Task: estimate the PBE0-D3(BJ) on r²SCAN+rVV10 geometries result for one CO2 molecule in borophosphosilicate glass with three B and two P to 14 Si (modelled as Si28B6P4O75) (at one cell's lowest site, centred 2.95 Å from the nearest atom of the undisturbed glass, closest contact C to O 2.94 Å) (remark: not checked against measurements; the glass is a bond-switching model).
Answer: solution energy (from the free gas, negative if bound) -0.38 eV

Task: estimate the RPBE-D3//r²SCAN+rVV10 result for Cl2 adsorbed on Ge(100)-(2×1), with one Cl on each dimer atom (coverage 0.78 per nm², intact) (remark: not checked against measurements; at best metastable, as a reacted form is lower in r2SCAN+rVV10).
Answer: adsorption energy (negative if bound) -0.13 eV

Task: estimate the r2SCAN result for interstitial hydrogen in amorphous Ga₂O₃ (charge -1, H bonded to an O whose Ga neighbours lie at 1.86 and 1.88 Å, next O at 1.41 Å from the H) (remark: a learned potential made the glass; this method's wavenumbers just missed their lab check).
Answer: harmonic O-H stretch wavenumber 2050 cm-1, O-H bond length 1.057 Å and Bader charge of H 0.65 e

Task: estimate the r²SCAN + Boltzmann transport result for Pt₇Cu (space group Fm3̄m, #225) (remark: this method missed its lab check).
Answer: electron mean free path at 295 K, as ρλ over the phonon-limited resistivity 5.11 nm and current-weighted electron mean free path at 295 K 6.55 nm

Q: What does LAK on r²SCAN geometries give for an O atom (bonded to 1 In and 3 Zn; 3.20 Å from the defect) at interstitial H (charge -1; as a hydroxyl; nearest metals Zn at 2.3 Å, Zn at 2.6 Å, Zn at 2.6 Å, Zn at 2.6 Å and Zn at 2.7 Å) in amorphous indium zinc oxide with an atomic In:Zn ratio of 1:2 (remark: such values missed their lab check; a learned potential made the glass; it may ionize in a larger cell; metals trap two of the electrons, and in HSE06 such forms are almost never as stable as charge +1; the sign means little, as η is near 1)?
A: The quadrupole coupling C_Q of ¹⁷O is -2.40 MHz.

Q: What does r²SCAN+rVV10 give for monoclinic (P21/c) Hf₀.₅Zr₀.₅O₂ with Gd on 6.25% of cation sites and F on 3.12% of anion sites (zero external stress, random alloy modelled by one Hf₁₅Zr₁₅Gd₂O₆₂F₂ SQS)?
A: The mean static permittivity (at fixed strain) is 18.3, the lowest principal static permittivity (at fixed strain) is 15.3, the middle principal static permittivity (at fixed strain) is 19.0 and the highest principal static permittivity (at fixed strain) is 20.6.

Q: What does r²SCAN+rVV10//rev-vdW-DF2 give for the reaction NH2* → NH* + H* on Mo(110) (remark: the same calculation in rev-vdW-DF2 missed its lab check)?
A: The activation barrier from the adsorbed reactant is 0.50 eV.

Q: What does optB88-vdW//rev-vdW-DF2 give for CH₂OH(ads) → CH₂(ads) + OH(ads) on RhSi(011) with Si termination, MnP structure type, axes b < a < c (remark: not checked against measurements)?
A: The reaction energy (each species adsorbed separately) is -1.20 eV.

Task: estimate the r²SCAN+rVV10 result for Mg and Zr co-doped wurtzite GaN (8.33% and 8.33% of cation sites, respectively) (stress-free, single Ga₄₀Mg₄Zr₄N₄₈ special quasirandom structure, lowest-barrier path found without constraints for polarization reversal in 48 formula units) (remark: not checked against measurements).
Answer: switching barrier 102.6 meV per formula unit

Q: What does HSE06 on r²SCAN geometries give for an O atom (bonded to 2 In and 1 Ga at 1.84 to 2.24 Å) in amorphous In-Ga-Zn oxide (In:Ga:Zn = 1:4:1) (defect-free, quenched sample 1) (remark: such values missed their lab check; a learned potential made the glass)?
A: The quadrupole coupling C_Q of ¹⁷O is 5.64 MHz.

Task: estimate the PBE0-D3(BJ) on r²SCAN+rVV10 geometries result for one N2 molecule in p-OSG (SiCOH) with 2 CH3 per 3 Si (cell composition Si₂₇C₁₈O₄₅H₅₄) (lowest-energy solute site in one amorphous cell, centred 2.7 Å from the nearest atom of the solute-free host, minimum solute–host separation r(N–H) = 2.78 Å) (remark: not checked against measurements; the glass is a bond-switching model).
Answer: solution energy (from the free gas, negative if bound) -0.21 eV

Q: What does HSE06 ΔSCF on r²SCAN+rVV10 geometries give for a Zr atom (in C9H17N2O3Zr; bonded to 2 N and 3 C, and to 2 O of the surface) of the adsorbed product of the step O-Zr(C5H5)(NMe2)2* + O3 → O-Zr(NMe2)2(C5H5O3)* (earlier: ZrCp(NMe2)3 binds at O-H and loses NMe2 as HNMe2) on monoclinic ZrO₂(1̄11) hydroxylated to 4.5 bridged OH groups/nm² (adsorption density 0.75 nm⁻²) (remark: its lab check passed, but had no case like this; the product may have lower forms; less sure for a transition metal in a compound)?
A: The core-level Zr 3d5/2 binding-energy shift (relative to the substrate's own line) is -0.83 eV.

Task: estimate the PBE0-D3(BJ)//ωB97X-D3(BJ) result for the protonolysis reaction TiBr₄ + HN(CH₃)₂ → Ti(N(CH₃)₂)Br₃ + HBr in the gas phase (remark: the same calculation in ωB97M-V missed its lab check on activation energies).
Answer: activation enthalpy at 298 K (from separated reactants, singlet path) 28.9 kJ/mol

Q: What does RPBE//rev-vdW-DF2 give for the reaction Al(Cp)* → Al* + (Cp)* on Al-terminated RuAl(100) (remark: DFT didn't follow the whole path)?
A: The activation barrier from the adsorbed reactant is 0.58 eV and the energy of the transition state relative to the gas-phase reactant is 0.16 eV.

Task: estimate the LC-ωPBE result for a Si dangling bond backed by two O and one Si near the SiO₂/Si(110) interface (1.4 Å into the amorphous SiO2 from interface 1, total charge 0, reaction: Si• + NH3 → Si-NH2 + H) (remark: one path at one site in one model; the released atom ends up bonded, not free; an end point may not be fully relaxed; the path dips below its end; not checked against measurements).
Answer: energy of the final state relative to the neutral dangling bond alone and NH3 in the gas 0.03 eV

Q: What does HSE06 on r²SCAN geometries give for an O atom (bonded to 3 Ga; 2.76 Å from the defect) at interstitial H (charge -1; as a hydroxyl; nearest metals Ga at 2.5 Å, In at 2.5 Å, Ga at 2.5 Å, Ga at 2.8 Å and In at 2.9 Å) in amorphous indium gallium oxide with an atomic In:Ga ratio of 1:5 (remark: such values missed their lab check; a learned potential made the glass; metals trap two of the electrons, and in HSE06 such forms are almost never as stable as charge +1)?
A: The quadrupole coupling C_Q of ¹⁷O is 5.79 MHz.

Task: estimate the scalar-relativistic CCSD(T) result for the Rb–Ru pair (neutral atoms, isolated) (lowest-lying state found, unrestricted orbitals) (remark: unlike r2SCAN's).
Answer: net number of unpaired spins (2.2 Å apart) 1

Q: What does r²SCAN+rVV10 give for NMe3 adsorbed on β-Si3N4(0001) with 6.0 F and 6.0 NH per nm² (molecular adsorption, coverage 0.67 nm⁻²)?
A: The shortest nonbonded distance from adsorbate H to surface F is 2.42 Å.

Q: What does ωB97M-V/SMD//B3LYP-D4 give for the first transition state in the aqueous cleavage of the Si-Si bond of SiH(SiH3)F-SiH3 (a cluster model of silicon) by water (3 further explicit waters, in pure water, associative path; at this point: Si-O forms and 2 H transfers)?
A: The Si-Si Wiberg bond order (bond to the leaving group) is 0.95, the intrinsic atomic orbital charge on the central Si is 0.73 e, the intrinsic atomic orbital charge on the leaving Si is 0.32 e and the Si-O Wiberg bond order (forming bond) is 0.51.

Q: What does binary-encounter-Bethe (BEB) theory on Hartree-Fock orbitals with an ωB97M-V threshold give for gaseous RhBr4 (name: rhodium tetrabromide) (remark: not checked against measurements; its ionization threshold is unsure; Hartree-Fock's electronic state may differ from DFT's)?
A: The electron-impact ionization rate coefficient (Maxwellian electrons, kT = 2 eV) is 4.3e-16 m³/s, the electron-impact ionization rate coefficient (Maxwellian electrons, kT = 3 eV) is 3.9e-15 m³/s, the electron-impact ionization rate coefficient (Maxwellian electrons, kT = 5 eV) is 2.7e-14 m³/s and the electron-impact ionization rate coefficient (Maxwellian electrons, kT = 10 eV) is 1.4e-13 m³/s.

Task: estimate the r2SCAN result for interstitial H next to interstitial O in α-Al2O3 (space group R-3c) (charge -1, C1 symmetry, local vibrational mode: the 2nd highest of 5, a bend or wag of H across its bond to O).
Answer: harmonic wavenumber 1270 cm-1, harmonic wavenumber (80-site cell, one k-point) 1287 cm-1 and harmonic wavenumber (¹⁸O in place of ¹⁶O at an O 0.99 Å from the defect's H) 1268 cm-1

Q: What does LDA give for perovskite SrTiO₃:Al,Nb (1 Al_Ti + 1 Nb_Ti per 8 f.u.) (lowest-energy configuration found, zero stress, space group Pm, pseudocubic axes a ≤ b ≤ c, single-domain response at 0 K and constant strain) (remark: the same calculation in r2SCAN+rVV10 missed its lab check; the cell is polar, so this may be a frozen ferroelectric's response; omits the quantum motion that keeps real SrTiO3 non-polar)?
A: The permittivity between fields of ±1 MV/cm (along c) is 126, the polarization induced by 1 MV/cm (along c) is 11.10 μC/cm² and the energy density stored at 1 MV/cm (along c) is 4.62 J/cm³.

Task: estimate the r²SCAN+rVV10 result for a short-circuited Mo(110)/Hf₀.₅Zr₀.₅O₂(001)/Mo(110) capacitor with a polar Pca2_1 film (8 cation planes thick, ordered alloy, bcc Mo strained to fit the film, abrupt single-domain model, polarization counted from cubic fluorite, with 1/6 O removed for each outermost cation at its top interface, polarized away from the top interface, at the interface that the polarization points away from) (remark: not checked against measurements).
Answer: areal density of contacts from the film's Zr to the electrode's Mo 12.6 per nm², shortest length of contacts from the film's Zr to the electrode's Mo 2.98 Å and mean length of contacts from the film's Zr to the electrode's Mo 3.35 Å

Task: estimate the BEEF-vdW on rescaled rev-vdW-DF2 geometries result for inward hopping of N atoms at the Al₃Sc(111) surface with Al/Sc termination (most weakly bound atom of a 4.6 atoms/nm² N adlayer (4 per cell), the rest remaining adsorbed, from its most stable subsurface site within 2.15 Å of the surface to its most stable site at a depth of 2.15–4.3 Å) (remark: not checked against measurements).
Answer: overall barrier (without zero-point energy) 1.50 eV

Q: What does optB88-vdW//rev-vdW-DF2 give for decomposition of adsorbed Co(CO)₃ to adsorbed Co(CO)₂ and adsorbed CO on the Co(0001) surface (remark: this method puts whole depositions too far uphill; a ligand is bound by another atom than usual)?
A: The reaction energy (each species adsorbed separately) is -0.13 eV.

Q: What does r²SCAN ΔSCF give for nitrogen in an interstitial position (Nᵢ) in 4H-carborundum (4H polytype, charge -1, atom: Si with 1 N at 1.63 Å and 3 C at 1.85 to 1.88 Å, 1.6 Å from the defect) (remark: such values missed their lab check; the frozen core may make Si's shifts 10 to 20% too large)?
A: The core-level Si 2p binding-energy shift (relative to the same site in the perfect crystal) is -0.99 eV, the core-level Si 2p binding-energy shift (relative to the mean over Si's sites in the perfect crystal) is -0.97 eV, the initial-state part of the Si 2p shift (relative to the same site in the perfect crystal) is -1.05 eV and the final-state (screening) part of the Si 2p shift (relative to the same site in the perfect crystal) is 0.06 eV.

Task: estimate the B2GP-PLYP-D3(BJ)//ωB97X-D3(BJ) result for the gas-phase dissociative ionization e⁻ + GeH(OMe) → Ge(OMe) + H⁺ + 2 e⁻ (remark: not checked against measurements).
Answer: thermochemical threshold energy at 0 K 16.40 eV

Task: estimate the B3LYP-D4/C-PCM result for the cleavage of the Si-Cl bond in Si(OH)₃-Cl by aqueous F⁻ (explicit solvation by 3 further H2O, 1 mol dm⁻³ etchant, by an associative mechanism) (remark: this method missed its lab check).
Answer: Gibbs energy rise at 25 °C (between the two points that set ωB97M-V's barrier) 36.9 kJ/mol

Q: What does PBEsol on r²SCAN geometries give for the model's only O atom bonded to three Hf and one Ti in the monoclinic HfO2(001) in a stack of Ti₃AlC–monoclinic HfO₂–Ti₃AlC junction with all three layers (001)-oriented (remark: atoms' shifts narrowly missed their lab check; one small model of the interface; the stack's own moments are left out; the shift's zero is unsure by a few tenths of an eV)?
A: The initial-state O 1s binding-energy shift (relative to the mean line 3 to 5.5 Å from the metal in the monoclinic HfO2(001)) is -0.04 eV.

Q: What does r2SCAN give for an In atom (bonded to 5 O; to 6 O without the defect; 3.96 Å from the defect) at interstitial H (charge -1; as a hydroxyl; nearest metals Zn at 2.4 Å, Ga at 2.4 Å, Ga at 2.8 Å, Ga at 3.4 Å and Ga at 3.6 Å) in amorphous InGaZnO₄ cooled from the melt at 270 K/ps (remark: such values missed their lab check, which had only other elements; a learned potential made the glass; metals trap two of the electrons, and in HSE06 such forms are almost never as stable as charge +1; includes a lasting rearrangement of the glass)?
A: The quadrupole coupling C_Q of ¹¹⁵In is 201 MHz and the field-gradient asymmetry η is 0.11.

Q: What does r²SCAN+rVV10 on rev-vdW-DF2 geometries give for an ordered monolayer of the thiol C12H26S (R-SH → RS* + ½ H2, R = dodecyl) on bare Cu(100) (3.94 molecules per nm², 1 per cell) (remark: this kind of calculation missed its lab check; without the metal adatoms that real thiolates bind; such changes were mostly too negative)?
A: The change in work function on coating is -1.54 eV.

Task: estimate the r²SCAN+rVV10 result for the tetragonal polymorph of HfO₂ (P42/nmc) with silicon replacing 18.8% of the host cations (zero external stress, random alloy modelled by one Hf₂₆Si₆O₆₄ SQS) (remark: the tetragonal cell is distorted, and is tetragonal only on average).
Answer: density 9.358 g/cm³ and effective polar phonon frequency 289 cm-1